{"compound": "HfO2 (monoclinic, (001) orientation) on SiO2 (amorphous)", "system": "O atom (bonded to 4 Hf at 2.13 to 2.26 Å; 3.3 Å from the defect's centre; 5.1 Å into the monoclinic HfO2 from the interface) at interstitial H (charge +1; 4.8 Å into the monoclinic HfO2 from the interface) in a stack", "method": "HSE06 ΔSCF", "remark": "atoms' shifts narrowly missed their lab check; one small model of the interface", "ΔE_B(O 1s) relative to the average inside defect-free monoclinic HfO2 [eV]": 0.47}
{"compound": "thermal ALD of molybdenum on Mo(110) with MoOF4 as the precursor, followed by HI and then H2", "system": "doses: 10 Pa for 2 s then 100 Pa for 10 s then 100 Pa for 10 s, with 5 s purges", "method": "a mean-field microkinetic model on optB88-vdW//rev-vdW-DF2 (worse than guessing on published processes)", "remark": "this model missed its lab check; saturation is unsure, as dense layers rebuild the surface", "bottom of the ALD process temperature window, scan of 50–400 °C [°C]": 275, "ALD window upper limit (scan range 50–400 °C) [°C]": 350}
{"compound": "gaseous Rh(NH2)2", "system": "name: diamidorhodium", "method": "ωB97M-V//ωB97X-D3(BJ)", "remark": "a ground state's spin is unsure", "E(anion//anion) − E(anion//neutral) [eV]": -0.04}
{"compound": "W2C", "space_group": "P-31m, No. 162", "system": "silicon impurity atoms dissolved, rich conditions defined by equilibrium with the elemental solids or by vacancy formation energies falling to zero, other intermetallic or compound phases disregarded", "method": "RPBE on r2SCAN geometries", "remark": "not checked against measurements", "equilibrium activation energy for diffusion by the interstitial mechanism, relative to its most stable site (W-rich limit) [eV]": 3.34, "equilibrium activation energy for diffusion by the interstitial mechanism, relative to its most stable site (C-rich limit) [eV]": 3.39}
{"compound": "the gas-phase reaction Zr(NMe2)3(NEtMe) → Zr(NHMe)(NMe2)3 + C2H4", "method": "r2SCAN-D4//PBE0-D3(BJ)", "remark": "not checked against measurements", "single-step enthalpy barrier at 298 K [kJ/mol]": 262.3}
{"compound": "SiC", "space_group": "P63mc, No. 186", "system": "stacking fault with Zhdanov notation (4,3) on (0001), 6H polytype, Zhdanov notation read towards the Si face", "method": "PBEsol on r2SCAN geometries", "remark": "not checked against measurements", "fault energy per unit area [mJ/m²]": 4.2}
{"compound": "single Sn atom on free-standing monolayer 1H-MoSe2 with a single Mo vacancy", "system": "at the minimum-energy position", "method": "r2SCAN+rVV10", "normal distance to the central plane of the 2D layer [Å]": 0.00, "Bader effective charge of Sn, positive for electron loss [e]": 1.31, "Hirshfeld spin population of Sn, N↑ − N↓ [μB]": 0.05, "total spin moment of the cell [μB]": 2, "r_min(Sn–Se) [Å]": 2.65}
{"compound": "solid Ir(cod)(C5H5)", "system": "molecular crystal, space group P21/c, 4 formula units per primitive cell, hypothetical packing copied from the Co analogue", "method": "rev-vdW-DF2", "ρ [g/cm^3]": 2.334, "unique-axis length [Å]": 7.602}
{"compound": "splitting of SiH(GeH3)(SiH3)-SiH3 (a cluster standing in for SiGe) at its Si-Si bond by HF in water", "system": "3 added explicit waters, c(etchant) = 1 mol/L, along the associative path", "method": "r2SCAN-D4/SMD//B3LYP-D4", "remark": "this method missed its lab check", "Gibbs free energy of the reactant complex relative to the separated reactants at 25 °C [kJ/mol]": 30.4, "relative Gibbs energy of the intermediate adduct (25 °C, separated reactants taken as zero) [kJ/mol]": 81.0, "TS2 free energy referenced to the infinitely separated reactants (Si–Si bond rupture and H transfer, 25 °C) [kJ/mol]": 122.2, "product-complex free energy at 25 °C, referenced to the free reactants [kJ/mol]": -19.6}
{"compound": "wurtzite AlN with Mg on 25% of the cation sites and Hf on 25% of the cation sites", "system": "stress-free, one quasi-random Al24Mg12Hf12N48 cell, single domain", "method": "GGA-PBEsol", "remark": "the same calculation in r2SCAN+rVV10 missed its lab check; uncertain, as one strain is very soft", "piezo coefficient d33 [pm/V]": 74.5, "piezo coefficient d31 [pm/V]": -25.7, "piezo coefficient d15 [pm/V]": -2.7}
{"compound": "one Cs atom on free-standing monolayer graphene with three missing atoms forming a trivacancy", "method": "rev-vdW-DF2 on r2SCAN+rVV10 geometries", "remark": "not checked against measurements", "ΔE‡ for passage through the sheet, relative to the landing site [eV]": 5.78}
{"compound": "P42/nmc ZrO2 containing 12.5 cation% La, 6.25 cation% Ti and compensating vacancies on 3.12% of O sites", "system": "zero stress, one Zr26La4Ti2O62 special quasirandom structure (SQS)", "method": "r²SCAN", "remark": "not checked against measurements; the tetragonal cell is distorted, and is tetragonal only on average", "theoretical VBM–CBM gap (counting any defect levels) [eV]": 3.72}
{"compound": "wz-Al0.75Sc0.25N with a cation-site Y concentration of 16.7%", "system": "(0001) film, in-plane biaxial strain +2%, a single quasi-random Al28Sc12Y8N48 configuration", "method": "r2SCAN+rVV10", "cell volume divided by the number of cation sites [Å3]": 24.90, "lattice parameter ratio c/a": 1.439, "average internal parameter u": 0.4132, "mean in-plane stress (tensile positive) [GPa]": 4.4}
{"compound": "TaN", "space_group": "P-6m2, No. 187", "system": "WC prototype, tensile loading in the [0001] direction at fixed hydrostatic pressure P = 4 GPa, other stresses relaxed, stress and strain referenced to equilibrium at P", "method": "r²SCAN", "relative change in volume ΔV/V_0 under 15% tensile strain [%]": 11.1}
{"compound": "the reaction AlHI* → AlI* + H* on Al-terminated Al3Ti(110)", "method": "harmonic transition-state theory on rev-vdW-DF2", "remark": "this method missed its lab check on barriers", "log10(k_1/s⁻¹), forward step, T = 200 °C": 9.8, "log10(k_1/s⁻¹), forward step, T = 300 °C": 10.5, "log10(k_1/s⁻¹), forward step, T = 400 °C": 10.9, "log10 of the site-normalized backward rate constant in s⁻¹ at unit coverages, 300 °C": 10.8}
{"compound": "MgAl2O4", "space_group": "Fd-3m, No. 227", "system": "brittle cleavage parallel to the (311) crystallographic plane, spinel structure, a cut that shares one atomic plane's atoms between the two sides, with O outermost on both sides", "method": "r²SCAN", "remark": "not checked against measurements; this cut was chosen for its relaxed work, and a flat one may break fewer bonds", "ideal cleavage strength (rigid separation) [GPa]": 39.0, "opening displacement at peak traction [Å]": 0.51}
{"compound": "pristine (010) facet of β-phase Ga2O3", "method": "PBEsol ΔSCF on r2SCAN+rVV10 geometries", "remark": "its lab check passed, but had no case like this; the surface is metastable, as it has a lower form", "oxygen 1s ionisation energy (interior line, approx. 4 Å below the surface, relative to vacuum, calibrated against a single measured line) [eV]": 536.42}
{"compound": "fragmentation of adsorbed CH3CH into CH3 and CH adspecies on Si-terminated TaSi2(10-12)", "method": "RPBE//rev-vdW-DF2", "activation barrier relative to the adsorbed reactant [eV]": 1.80}
{"compound": "gas-phase cleavage of the parent ion WF4Cl⁺ into the fragment ion WF3Cl⁺ and atomic F", "method": "ωB97M-V//ωB97X-D3(BJ)", "remark": "not checked against measurements", "dissociation energy (T = 0 K) [eV]": 4.41}
{"compound": "F on O's site in a stack of amorphous HfO2 and amorphous SiO2 between TiN(001) electrodes with 1.7 more O per nm²", "system": "2.1 Å from the electrode's outer plane at interface 1 (with the amorphous HfO2), at a site bonded to 2 Hf + 1 Ti, 8.6×10¹³ per cm²", "method": "r²SCAN", "remark": "one site in one model; not checked against measurements", "ΔE_f at the gate-electrode Fermi level, F2 and O2 molecules as references [eV]": 0.37}
{"compound": "gaseous Zr(NMe2)3(OEt)", "method": "PBE0-D3(BJ)", "total dipole moment [D]": 0.44, "HOMO energy level [eV]": -5.86, "theoretical frontier orbital energy gap [eV]": 5.56, "zero-point vibrational energy [kJ/mol]": 821.9, "S⦵(298 K) [J/(mol K)]": 638, "harmonic vibrational frequency of the most intense IR band [cm⁻¹]": 2963}
{"compound": "Ru", "space_group": "P63/mmc, No. 194", "system": "(0001) cleavage through a layer of substitutional Si on Ru sites, Si areal density 3.95 nm⁻², i.e. 1 per 4 in-plane primitive cells, uncharged cell, interlayer spacing 2.13 Å at the cut", "method": "r2SCAN+rVV10 on r2SCAN geometries", "remark": "not checked against measurements", "W_sep(with Si) − W_sep(pure) per Si atom for rigid cleavage [eV]": -1.22, "maximum traction under rigid separation (estimated at the r2SCAN peak-traction opening) [GPa]": 38.7, "peak traction change Δσ_max/σ_max,0 relative to the pure crystal (estimated at the r²SCAN peak opening) [%]": -7.9}
{"compound": "diamond cubic Si", "space_group": "Fd-3m, No. 227", "system": "substitutional Tl dopant (TlSi), lowest-energy structure taken separately for each charge", "method": "DD-r2SCAN", "triply degenerate eigenvalue of the elastic dipole tensor (q = -1, E_F = E_v, > 0 for dilatation of the crystal) [eV]": 7.4}
{"compound": "Be–O bond in gas-phase BeO", "method": "ωB97M-V//ωB97X-D3(BJ)", "remark": "not checked against measurements", "bond dissociation energy D_0 [eV]": 4.47}